DFT results

compound & functional & electronic part of the relative permittivity (ε_el) & frequency of the softest optical mode at the Brillouin-zone center [1/cm] & maximum zone-center phonon frequency with LO-TO splitting [1/cm] & mean polar phonon frequency [1/cm] \\
\hline
orthorhombic CaZrO3 & HSE06 hybrid DFT & 4.00 & 89 & 782 & 133 \\